Calculated properties

compound; symmetry; theory; energy relative to the P3121 structure [meV/atom]
trigonal Se; P3_221; PBE+D3(BJ); 0.00